DFT results

Within r2SCAN meta-GGA, KLi$_{2}$Cu$_{3}$As$_{2}$ in R$\bar{3}$m, #166 is found to have a shear modulus μ of 19.5 GPa and a Young's modulus of 47 GPa.
Pt$_{2}$Si in I4/mmm, #139 was studied in r2SCAN meta-GGA, where its shear modulus μ equals 75.2 GPa and its Young's modulus equals 203 GPa.